Calculated properties

Crystal & Symmetry & Method & Result \\
\hline
PtIrRhTa & #47 & r²SCAN & (ρλ)_max (worst transport axis) 12.2 ×10⁻¹⁶ Ω m² \\
Ni4Y2Ge3P & #99 & r²SCAN & (ρλ)_max (worst transport axis) 14.1 ×10⁻¹⁶ Ω m² \\
InAuHf4 & #123 & r²SCAN & (ρλ)_max (worst transport axis) 23.0 ×10⁻¹⁶ Ω m² \\
IrMgNa2O4 & #10 & r²SCAN & (ρλ)_max (worst transport axis) 309 ×10⁻¹⁶ Ω m²; spin polarisation of the current -100 % \\
PdAu5Zn6 & Cmmm & r²SCAN & (ρλ)_max (worst transport axis) 9.68 ×10⁻¹⁶ Ω m² \\
TiNiSi-type AlPdDy & - & r²SCAN & (ρλ)_max (worst transport axis) 26.4 ×10⁻¹⁶ Ω m² \\
ordered TaW1.5Mo0.5 & #65 & r²SCAN & (ρλ)_max (worst transport axis) 10.6 ×10⁻¹⁶ Ω m² \\
Cu2AlSe3 & Cc & r²SCAN & (ρλ)_max (worst transport axis) 36.0 ×10⁻¹⁶ Ω m² \\